DFT results

According to DFT (PBEsol), Au4BSi in C2/m, #12 has a DOS near EF (about ±0.2 eV) of 0.334 states/eV per atom.
At the AM05 level, C15 LuNi2 shows a DOS near EF (about ±0.2 eV) of 0.619 states/eV per atom.
According to DFT (PBEsol), B19 PtV (+1.2% uniaxial strain along [100]) (remark: doubtful: the average over energy may be far from the value at the Fermi level itself, and can even change the other way) has a DOS near EF (about ±0.2 eV) of 0.987 states/eV per atom.
At the TM level, Rh8Ge in I4/mmm shows a DOS near EF (about ±0.2 eV) of 1.490 states/eV per atom.
According to r²SCAN+rVV10, AuNaTe2 in C2/m, #12 (+2% biaxial strain in the (001) plane) has a DOS near EF (about ±0.2 eV) of 0.168 states/eV per atom and a Fermi velocity averaged over the Fermi surface of 8.507 10⁵ m/s.
At the DFT (r2SCAN) level, CNNbZr in Pmma, #51 (+1% biaxial strain in the (001) plane) shows a DOS near EF (about ±0.2 eV) of 0.234 states/eV per atom, a strain energy of 4.451 meV per atom and an average in-plane normal stress (+ tensile, − compressive) of 6.105 GPa.
According to DFT (r2SCAN), CoFePt in P63/mmc, #194 (at 1.5 GPa) has a DOS near EF (about ±0.2 eV) of 0.295 states/eV per atom, a DOS spin polarization near EF of -10.26 % and a maximum local spin moment of 3.084 μ_B.
According to DFT (r2SCAN), ordered Hf0.75Ti0.25P in P3m1, #156 has a DOS near EF (about ±0.2 eV) of 0.291 states/eV per atom and a ΔE relative to P-6m2 of -0.75 meV per atom.
According to hybrid DFT (HSE06), AuGeZn2 in P4/mmm, #123 has a DOS near EF (about ±0.2 eV) of 0.261 states/eV per atom and a Fermi velocity averaged over the Fermi surface of 12.18 10⁵ m/s.
At the MVS level, Zr2W2N3 in C2/m (-0.8% uniaxial strain along [100]) shows a DOS near EF (about ±0.2 eV) of 0.237 states/eV per atom.
According to LAK, A15 W (-1% uniaxial strain along [111]) (remark: doubtful: the k-mesh, or the interpolation on it, may be too coarse) has a DOS near EF (about ±0.2 eV) of 0.293 states/eV per atom.
According to GFN1-xTB (tight binding), Ge7Si2C in R3m has a DOS near EF (about ±0.2 eV) of 0.099 states/eV per atom.
At the hybrid DFT (HSE06) level, A15 IrTi3 in Pm-3n, #223 (+2% uniaxial strain along [001]) shows a DOS near EF (about ±0.2 eV) of 0.766 states/eV per atom, a strain energy of -1.214 meV per atom and a σ_uniaxial (tensile > 0) of -0.355 GPa.
According to DFT (PBEsol), WMo3VC5 in Amm2 has a DOS near EF (about ±0.2 eV) of 0.387 states/eV per atom.
At the DFT (r2SCAN) level, BiLaO2 in R-3m, #166 shows a DOS near EF (about ±0.2 eV) of 0.142 states/eV per atom.
At the LAK level, BaPd5 in P6/mmm (on the lattice of BaAu5) shows a DOS near EF (about ±0.2 eV) of 1.020 states/eV per atom.
At the DFT (r2SCAN) level, In2NTi6 in P4/mmm, #123 shows a DOS near EF (about ±0.2 eV) of 1.124 states/eV per atom.
According to DFT (LDA), Sb2V3 in R-3m, #166 has a DOS near EF (about ±0.2 eV) of 0.897 states/eV per atom.
According to DFT (LDA), Sr2AuAl in R3m (on the lattice of Sr2RhAl) has a DOS near EF (about ±0.2 eV) of 1.087 states/eV per atom and a Fermi velocity averaged over the Fermi surface of 2.829 10⁵ m/s.
At the DFT (r2SCAN) level, Cl6MoZn in R-3, #148 shows a DOS near EF (about ±0.2 eV) of 0.297 states/eV per atom, a DOS spin polarization near EF of 100 % and a maximum local spin moment of 1.716 μ_B.
At the DFT (PBEsol) level, Ta3WS6 in R3 shows a DOS near EF (about ±0.2 eV) of 0.520 states/eV per atom.
At the DFT (LDA) level, ZrTe in P-6m2 (+2.4% uniaxial strain along [11-20]) shows a DOS near EF (about ±0.2 eV) of 0.163 states/eV per atom, a Fermi velocity averaged over the Fermi surface of 3.090 10⁵ m/s, a strain energy of 3.971 meV per atom and a σ_uniaxial (tensile > 0) of 2.272 GPa.
According to DFT (PBEsol), CoAgInBi in Pmn21 (-2.25% uniaxial strain along [100]) has a DOS near EF (about ±0.2 eV) of 0.598 states/eV per atom, a strain energy of 1.976 meV per atom and a σ_uniaxial (tensile > 0) of -1.288 GPa.
At the DFT (r2SCAN) level, Ti4IrCo in P4/mmm (+1.2% shear strain between [100] and [001]) shows a DOS near EF (about ±0.2 eV) of 0.548 states/eV per atom and a DOS spin polarization near EF of 4.31 %.